* rutile iridium oxide: vdW-DF-C09 wavenumber of the lowest-lying optical phonon at the Brillouin zone centre (negative if imaginary) 152.3 cm⁻¹